Calculated properties

## bare α-quartz SiO$_2$(0001), dangling bonds closed as Si–O–Si bridges, etch step (*O)3SiF + H2O(g) → (*O)2SiF(OH) + *OH (H2O breaking the Si-O back bond; once the site has reacted with 1 HF), computational cell spanning 1.44 nm² in the surface plane
RPBE//r2SCAN+rVV10 results
remark: not checked against measurements
E$_{ads}$ of the reactant (negative if bound): 0.04 eV
ΔE$_{rxn}$ from isolated reactants to product: 0.42 eV
reaction energy E$_{rxn}$ of product formation at the best site located, referenced to infinitely separated reactants: 0.31 eV